compound, space group, system, functional, result
Y4Ir3Au, "P4/mmm, #123", "+3% strain along [100], no Poisson relaxation", MACE-MPA-0 (machine-learned potential), energy relative to the unstrained structure 8.703 meV/atom; uniaxial stress σ (positive in tension) 4.449 GPa
Ca2Ni2O5, "P4/mmm, #123", -, MACE-MPA-0 (machine-learned potential), volume per atom 11.9 Å³/atom
InAlB2Sb4, "I-42m, #121", -, DFT (PBEsol), ΔHf 0.36 eV/atom
InAl5PSb5, "P3m1, #156", in the InGa5PSb5 lattice, DFT (r2SCAN), mean nearest-neighbour distance 2.602 Å; mean distance between the aluminum site and the 4 closest atoms 2.625 Å